Computed values

SrHI (P4/nmm), Br substituting for I, 12.5% Br
functional: HSE06+D3
a-axis lattice constant: 4.245 Å
c: 8.796 Å
doped-site bond distance d_avg, averaged over the 8 nearest neighbours: 3.267 Å
ΔV/V (per-atom volumes): -1.864 %

MgCd2HgTe4, (11-20) film, about 9 Å thick, with S for the outermost Te
functional: DFT-PBEsol
VBM depth below vacuum: 5.50 eV

Au2Rh2Ge2Se5S3 (Cm)
functional: HSE12s
remark: doubtful: it includes the strain energy of another functional's geometry
energy relative to the composition-weighted average of AuRhGeS4 and AuRhGeSe4 in their Imma forms: 11.47 meV/atom

Ba3Hf2ZrO9 (P-3m1), neutral vacant Ba site (site 2 of 2), 45-atom cell
functional: hybrid DFT (HSE06)
calculated widest gap in the density of states around EF: 4.817 eV
calculated energy of the lowest unoccupied state relative to the highest occupied state: 0.000 eV
total spin moment per cell: 1.999 Bohr magnetons
maximum local spin moment: 0.112 Bohr magnetons

Rb2LiVBr6 (P-3m1)
functional: DFT (r2SCAN)
a-axis lattice constant: 7.419 Å
c: 6.363 Å

La2Rh2Pd (P4/mbm), (101) surface, 12.0 Å film
functional: HISS
electronic DOS in a window of about ±0.2 eV centered on the Fermi energy: 0.273 states/eV per atom

Nb8AsP7 (Amm2), Pb substituting for P (site 4 of 5), 1 in 14
functional: DFT (r2SCAN)
ΔE_sub: 4.44 eV

orthorhombic CaVO3 (Pnma), Na-for-Ca substitution, 1 in 8
functional: DFT (r2SCAN)
a-axis lattice constant: 5.301 Å
lattice parameter b: 7.504 Å
c: 5.277 Å
doped-site bond distance d_avg, averaged over the 8 nearest neighbours: 2.535 Å
ΔV/V (per-atom volumes): -0.669 %